Q: What does DFT-LDA give for BiNbO4 (Cmc21, orthorhombic)?
A: The CBM effective mass is 0.82 mₑ.

Task: estimate the DFT-LDA result for Bi6SeS5Te3 (Cm, monoclinic).
Answer: CBM effective mass 0.16 mₑ